Calculated properties

InGaZnO<sub>4</sub> (amorphous, quench rate = 3 K/ps), O atom (of a hydroxyl; neighbours Ga at 2.03 Å (which has 5 O), In at 2.26 Å (6 O), Zn at 2.38 Å (5 O); H at 0.968 Å; 0.97 Å from the defect) at interstitial H (charge +1; as a hydroxyl; nearest metals Ga at 2.5 Å, Zn at 2.7 Å, Zn at 2.7 Å, In at 2.8 Å and Zn at 2.8 Å) by LAK ΔSCF on r²SCAN geometries (remark: a learned potential made the glass; without the cell's charged background, about 0.2 eV higher per unit of positive charge) => core-electron binding energy shift ΔCEBE of O 1s from the O mean in the defect-free film 1.64 eV
α-cristobalite SiO2(101) with 4.9 single silanols per nm², O atom (in C6H18HfN3OZn; bonded to Hf and Zn; accepting an H bond from O) of the adsorbed product of the step Zn-O-H* + Hf(NMe2)4 → Zn-O-Hf(NMe2)3* + HNMe2 (earlier: ZnMe2 binds at O-H and loses Me as CH4, then H2O replaces the grafted group's Me with OH, releasing CH4), coverage 0.61 per nm² by HSE06 ΔSCF on r²SCAN+rVV10 geometries (remark: not checked against measurements; the product may have lower forms) => O 1s CLS relative to O coordinated to 2 H in an isolated H<sub>2</sub>O molecule -4.41 eV
SiO<sub>2</sub>-covered Si(001) (model #3), O atom (bonded to 2 Si at 1.63 to 1.65 Å with an angle of 132°; 3.3 Å from the defect's centre; 1.7 Å into the amorphous SiO2 from the interface) at an O vacancy (charge 0; 0.4 Å into the Si from the interface) in a stack by PBEsol ΔSCF on HSE06 geometries (remark: atoms' shifts narrowly missed their lab check; one small model of the interface) => defect-induced shift in the O 1s binding energy of the same atom 0.03 eV, initial-state component of the O 1s CLS vs. the same atom in the defect-free cell 0.06 eV, O 1s chemical shift due to final-state effects, relative to the same atom in the defect-free system -0.03 eV
Si(100)-(2×1), with one OH and one H on each dimer, and every OH on the same side of the row, O atom (in CO2; bonded to C, and to Si of the surface) of reacted CO2 (inserted into a surface Si-Si bond), coverage 0.85 per nm² by HSE06 ΔSCF on r²SCAN+rVV10 geometries (remark: not checked against measurements; other products may be lower) => chemical shift ΔE<sub>b</sub> of the oxygen 1s binding energy relative to oxygen bonded to carbon in CO<sub>2</sub> vapour -4.81 eV
amorphous HfO2 on amorphous In2O3, O atom (bonded to 1 H at 0.98 Å and 3 In at 2.11 to 2.34 Å; bonded to the added H; 2.3 Å into the amorphous In2O3 from the interface) at an O vacancy with added NH (charge +4; 1.3 Å into the amorphous In2O3 from the interface) in a stack by HSE06 ΔSCF (remark: atoms' shifts narrowly missed their lab check; one small model of the interface; includes a wider rearrangement of the stack; atoms move off their sites; the passivant doesn't stay bonded at the defect) => defect-induced shift in the O 1s binding energy of the same atom 2.23 eV
film of HfO<sub>2</sub> on SiO<sub>2</sub>-covered Si(110), added O atom (bonded to 3 Hf at 2.02 to 2.24 Å; 0.8 Å into the amorphous HfO2 from the SiO2/HfO2 interface nearest the channel's lower face) at interstitial O (charge -2; 0.8 Å into the amorphous HfO2 from the SiO2/HfO2 interface nearest the channel's lower face) in a stack by PBEsol ΔSCF on HSE06 geometries (remark: atoms' shifts narrowly missed their lab check; one small model of the interface; includes a wider rearrangement of the stack; includes this model's interface dipole) => O 1s CLS vs. the average BE in the interior of the defect-free a-SiO<sub>2</sub> layer atop the channel -2.08 eV, initial-state part of the O 1s shift (relative to the mean line inside the amorphous SiO2 on the channel's upper face without the defect) -0.94 eV, final-state (screening) part of the O 1s shift (relative to the mean line inside the amorphous SiO2 on the channel's upper face without the defect) -1.14 eV
rutile SnO2 (P42/mnm), Sb on Sn's site next to a vacancy of Sn, charge -3, atom: O with 1 Sb at 1.89 Å and 1 Sn at 1.97 Å, 1.9 Å from the defect by PBEsol ΔSCF on r²SCAN geometries (remark: such values missed their lab check) => O 1s core-level shift relative to the perfect crystal -1.80 eV